Simulation summary

compound; symmetry; system; method; result
ordered Sn0.25Ge0.75Te; Pm; Cu_Ge defect (site 2 of 3), 1 in every 12 substituted; r2SCAN+rVV10; substitution energy 0.25 eV
InGaNAs; P3m1; (11-20) surface, 7.5 Å film; PBEsol; theoretical bandgap 0.57 eV
Sc6MnAs2; P-62m; neutral O_i defect, 27-site supercell; r²SCAN; largest host-atom relaxation distance 0.140 Å
Co3Tl2O8; C2/m; -; PET-OMat-S (machine-learned potential); compression modulus 140 GPa